Calculated properties

The point defect Mo_V in CrVO4-type VInO4 (in the growth that favours it most) was studied in r²SCAN with HSE06 band edges (remark: further charges may be stable), where its defect formation energy ΔHD,q (q = +1, EF = EV) equals -2.79 eV.
The point defect Nb_Ti in TiAl2MgO6 in R3 (in the growth that favours it most) was studied in r²SCAN with HSE06 band edges (remark: further charges may be stable), where its defect formation energy ΔHD,q (q = +1, EF = EV) equals -3.13 eV and its defect formation energy ΔHD,q (q = 0, EF = EV) equals 1.30 eV.
The point defect W_Nb in NbInO4 in C2/m (in the growth that favours it most) was studied in r²SCAN with HSE06 band edges (remark: further charges may be stable), where its defect formation energy ΔHD,q (q = +1, EF = EV) equals -3.28 eV and its defect formation energy ΔHD,q (q = 0, EF = EV) equals 0.82 eV.
Within r²SCAN with HSE06 band edges, the point defect K_Ba in TaYBa2O6 in Fm-3m (in the growth that favours it most) (remark: The perfect crystal gains by a distortion that a defect or a carrier set off in another calculation, so it is probably unstable at 0 K, and these numbers are for the undistorted form) is found to have a defect formation energy ΔHD,q (q = +1, EF = EV) of 0.84 eV.
Within r²SCAN with HSE06 band edges, the point defect Cl_O in Bi2Ba2O7 in Imma (site 4e at 0 0.25 0.85, in equilibrium with the phases into which the crystal would decompose) (remark: further charges may be stable) is found to have a defect formation energy ΔHD,q (q = +1, EF = EV) of 0.06 eV and a defect formation energy ΔHD,q (q = 0, EF = EV) of 1.48 eV.
The point defect Sb_Ge in Hf3GeO8 in I-42m (in the growth that favours it most) was studied in r²SCAN with HSE06 band edges, where its defect formation energy ΔHD,q (q = +1, EF = EV) equals -2.02 eV, its defect formation energy ΔHD,q (q = 0, EF = EV) equals 2.25 eV and its defect formation energy ΔHD,q (q = -1, EF = EV) equals 6.20 eV.
Within r²SCAN with HSE06 band edges, the point defect Nb_Sb in NbBaSbO6 in P-31c (in the growth that favours it most) (remark: Its formation energy is below zero at every Fermi level, so either the crystal takes up this defect in bulk, or a competing phase that would limit it isn't listed) is found to have a defect formation energy ΔHD,q (q = 0, EF = EV) of -0.40 eV.
Within r²SCAN+rVV10 with HSE06 band edges, the point defect Nb_Zr in Mo2ZrO8 in C2/m (in the growth that favours it most) is found to have a defect formation energy ΔHD,q (q = +1, EF = EV) of -2.74 eV, a defect formation energy ΔHD,q (q = 0, EF = EV) of 0.62 eV and a defect formation energy ΔHD,q (q = -1, EF = EV) of 4.88 eV.
Within r²SCAN with HSE06 band edges, the point defect Gd_Sr in Sr2BaO3 in P-3m1 (in the growth that favours it most) (remark: further charges may be stable) is found to have a defect formation energy ΔHD,q (q = +1, EF = EV) of -3.66 eV and a defect formation energy ΔHD,q (q = 0, EF = EV) of 0.49 eV.
The point defect Sn_Bi in Bi3TeO9B in P6_3 (in the growth that favours it most) was studied in r²SCAN with HSE06 band edges, where its defect formation energy ΔHD,q (q = +1, EF = EV) equals -0.61 eV.
The point defect Cl_O in ordered Ba0.5Sr0.5O in R-3m (in the growth that favours it most) was studied in r²SCAN with HSE06 band edges (remark: further charges may be stable), where its defect formation energy ΔHD,q (q = 0, EF = EV) equals 1.56 eV.
The point defect Sc_La in orthorhombic perovskite ScLaO3 (in the growth that favours it most) was studied in r²SCAN with HSE06 band edges, where its defect formation energy ΔHD,q (q = +1, EF = EV) equals 0.65 eV and its defect formation energy ΔHD,q (q = 0, EF = EV) equals 1.32 eV.
Within r²SCAN with HSE06 band edges, the point defect Co_Zr in ZrO2 in P4_2/nmc (in the growth that favours it most) (remark: further charges may be stable) is found to have a defect formation energy ΔHD,q (q = +3, EF = EV) of -1.95 eV, a defect formation energy ΔHD,q (q = +2, EF = EV) of -0.38 eV and a defect formation energy ΔHD,q (q = +1, EF = EV) of 1.20 eV.
Co on W's site in Bi2W2O9 in Pbcn (in the growth that favours it most) was studied in r²SCAN with HSE06 band edges (remark: further charges may be stable), where its defect formation energy ΔHD,q (q = -4, EF = EV) equals 11.11 eV.
The point defect Cd_i in Cd2B2O5 in P-1 (in the growth that favours it most) was studied in r²SCAN with HSE06 band edges (remark: further charges may be stable), where its defect formation energy ΔHD,q (q = +1, EF = EV) equals 0.02 eV.
Within r²SCAN with HSE06 band edges, the point defect Gd_Na in Ta3NaO8 in Ibam (in the growth that favours it most) (remark: further charges may be stable) is found to have a defect formation energy ΔHD,q (q = 0, EF = EV) of 1.25 eV.
The point defect Ti_Nb in R-Nb2O5 (in the growth that favours it most) was studied in r²SCAN with HSE06 band edges (remark: further charges may be stable), where its defect formation energy ΔHD,q (q = +2, EF = EV) equals -0.38 eV, its defect formation energy ΔHD,q (q = +1, EF = EV) equals 0.66 eV, its defect formation energy ΔHD,q (q = 0, EF = EV) equals 1.93 eV and its defect formation energy ΔHD,q (q = -1, EF = EV) equals 2.90 eV.
Within r²SCAN with HSE06 band edges, the point defect C_O in Mg2B2O5 in P-1 (site 2i at 0.06 0.86 0.3, in the growth that favours it most) (remark: further charges may be stable) is found to have a defect formation energy ΔHD,q (q = +4, EF = EV) of -2.78 eV, a defect formation energy ΔHD,q (q = +3, EF = EV) of -1.00 eV and a defect formation energy ΔHD,q (q = +2, EF = EV) of -0.30 eV.
The point defect Sn_Sb in BaSbO2Cl in Cmcm (in the growth that favours it most) was studied in r²SCAN with HSE06 band edges, where its defect formation energy ΔHD,q (q = +1, EF = EV) equals 0.23 eV and its defect formation energy ΔHD,q (q = 0, EF = EV) equals 1.06 eV.
Within r²SCAN with HSE06 band edges, lithium-site vanadium in ReLi5O6 in C2/m (site 4g at 0 0.32 0, in the growth that favours it most) (remark: further charges may be stable) is found to have a defect formation energy ΔHD,q (q = +2, EF = EV) of -5.00 eV, a defect formation energy ΔHD,q (q = +1, EF = EV) of -2.06 eV and a defect formation energy ΔHD,q (q = 0, EF = EV) of 1.48 eV.
Interstitial Cd in CdZn3O4 in Pmn21 (in the growth that favours it most) was studied in r²SCAN with HSE06 band edges (remark: further charges may be stable), where its defect formation energy ΔHD,q (q = +2, EF = EV) equals -1.33 eV, its defect formation energy ΔHD,q (q = +1, EF = EV) equals 0.57 eV and its defect formation energy ΔHD,q (q = 0, EF = EV) equals 2.53 eV.
Nd on V's site in VO(PO4) in P4/n (in the growth that favours it most) was studied in r²SCAN+rVV10 with HSE06 band edges, where its defect formation energy ΔHD,q (q = +2, EF = EV) equals 3.57 eV, its defect formation energy ΔHD,q (q = +1, EF = EV) equals 5.07 eV, its defect formation energy ΔHD,q (q = -1, EF = EV) equals 7.79 eV and its defect formation energy ΔHD,q (q = -2, EF = EV) equals 9.53 eV.
Within r²SCAN with HSE06 band edges, Co on Ta's site in TaVO5 in P21/c (site 4e at 0.06 0.25 0.36, in the growth that favours it most) is found to have a defect formation energy ΔHD,q (q = +2, EF = EV) of 1.21 eV.
The point defect Mn_Sc in ScAgS2 in P-3m1 (in the growth that favours it most) was studied in r²SCAN with HSE06 band edges, where its defect formation energy ΔHD,q (q = +1, EF = EV) equals 0.01 eV, its defect formation energy ΔHD,q (q = 0, EF = EV) equals 0.49 eV and its defect formation energy ΔHD,q (q = -1, EF = EV) equals 1.24 eV.